Crystal & Symmetry & System & Theory & Remark & Result \\
\hline
aqueous SiF3-CH2SiH3 + H3O⁺ acid hydrolysis reaction (Si–C cleavage, cluster model of SiC or SiCO) & - & associative attack at 1 molar etchant, with 3 more water molecules included explicitly & LC-ωPBE-D3(BJ)/SMD//B3LYP-D4 & this method missed its lab check; the change with temperature is unreliable; probably too high, as the hydronium must stay beside the bond & base-10 logarithm of the per-bond Eyring rate in s⁻¹ at 80 °C and an etchant concentration of 1 mol L⁻¹ -15.7; base-10 logarithm of the per-bond Eyring rate in s⁻¹ at 160 °C and an etchant concentration of 1 mol L⁻¹ -12.4 \\
gaseous MoCl3(NMe2) & - & name: trichloro(dimethylamido)molybdenum & ωB97M-V//ωB97X-D3(BJ) & - & molybdenum 4d content of the orbital vacated by vertical electron removal 58 %; chlorine 3p content of the orbital vacated by vertical electron removal 30 %; nitrogen 2p content of the orbital vacated by vertical electron removal 7 %; root-mean-square orbital radius r_rms of the electron removed by vertical ionization 1.8 Å \\
the fcc Rh(111) / about 15 Å of melt-quenched TiN / fcc Rh(111) junction & - & the lowest in energy of 3 small samples, listed from the bottom up, close-packed rows parallel, the two leads aligned & r2SCAN & a learned potential made the glass; the film is partly ordered & areal Bader charge density of the bottom Rh -6.4 e/nm²; Bader charge transfer per unit area, TiN (positive when the TiN donates electrons) 10.8 e/nm²; upper rhodium net Bader charge per unit area -4.4 e/nm² \\
dried amorphous SiO2, with strained, exposed Si and 1.4 free OH per nm² & - & reaction O-H* + HfCl4 → O-HfCl3* + HCl at a full inhibitor layer of aniline (bound by aniline → C6H6N* + H*; 1.4 per nm²), 1.45 nm² cell, gas at 10 Pa & transition-state theory on r²SCAN+rVV10 & not checked against measurements; one patch of a glass that a learned potential made; the slab has a lower form; with estimated vibrations & Arrhenius activation energy of the reaction from the adsorbed state at 250 °C 0.59 eV; log10 of the pre-exponential factor for the reaction from the adsorbed state in s⁻¹ at 250 °C 13.1; lg(k/s⁻¹) for the reaction starting from the adsorbed state, 250 °C 7.4; lg(k_rev/s⁻¹), T = 250 °C 8.3; Arrhenius activation energy for desorption of the gaseous product at 250 °C 0.46 eV; log10 of the frequency factor for desorption of the gaseous product in s⁻¹ at 250 °C 15.4 \\
elementary step TiI4* + * → TiI3* + I* on C54-TiSi2(111) with Si termination & - & - & r²SCAN+rVV10//rev-vdW-DF2 & the same calculation in rev-vdW-DF2 missed its lab check; the saddle has no imaginary mode on a rigid slab; the saddle is mainly another motion than the bond's breaking & forward activation barrier from the adsorbed reactant 0.07 eV; E_TS − E(gas-phase reactant) -1.37 eV \\
gas-phase reaction PH3 + NH3 → PH2(NH2) + H2 & - & - & ωB97M(2)//PBE0-D3(BJ) & not checked against measurements; the barrier from the reactants' complex may be much higher & single-step enthalpy barrier at 298 K from separated reactants 266.0 kJ mol⁻¹ \\
bis(bis(trimethylsilyl)amido)tin adsorbed on bare Cu(111) & - & coverage 0.67 per nm², intact & rev-vdW-DF2 & - & minimum Sn-Cu distance between adsorbate Sn and surface Cu 2.64 Å \\
clean Mo(110) surface & - & H2O adsorbed on a full inhibitor layer of bis(dimethylamino)dimethylsilane (bound by SiMe2(NMe2)2 → SiC6H17N2* + ½ H2; 2.0 per nm²), 1.54 nm² surface unit cell, gas-phase pressure of 10 Pa & transition-state theory on optB88-vdW//r²SCAN+rVV10 & r2SCAN+rVV10 missed its lab check on layers' densities and losses; includes a rearrangement of the surface & log10 of the equilibrium fractional coverage by the intact molecule at 250 °C, ignoring reactions -10.7 \\
gas-phase negative ion formation via e⁻ + PF3 → PF2⁻ + F & - & - & CCSD(T)//ωB97X-D3(BJ) & not checked against measurements & thermodynamic threshold energy at 0 K 4.91 eV \\
InGaZnO4 in the amorphous state & - & 11 non-hydroxyl O atoms (those within 4 Å of the defect) at interstitial H (charge +1; as a hydroxyl; nearest metals Zn at 2.3 Å, Ga at 2.5 Å, Zn at 2.6 Å, Ga at 2.7 Å and Zn at 3.4 Å) & r2SCAN & not checked against measurements; a learned potential made the glass; without the cell's charged background, about 0.2 eV higher per unit of positive charge & mean initial-state ΔE_B(O 1s) relative to the same atoms with no defect 0.19 eV \\
isolated Cr⁰–Te⁰ atom pair & - & lowest-energy electronic solution found, head-on encounter, energy as E_CM & scalar-relativistic r²SCAN & not checked against measurements & minimum internuclear distance at a collision energy of 1000 eV 0.615 Å; minimum internuclear distance at a collision energy of 3000 eV 0.4356 Å \\
FeB-type TiSi & Pnma & - & PBEsol + Boltzmann transport & the same calculation in r2SCAN missed its lab check & electrical resistivity due to phonon scattering at 373 K, current along a 26.2 micro-ohm cm; phonon-limited electrical resistivity along b at 373 K 26.4 micro-ohm cm; electrical resistivity due to phonon scattering at 373 K, current along c 25.1 micro-ohm cm; ρ_ph,avg at 373 K (average over directions) 25.9 micro-ohm cm \\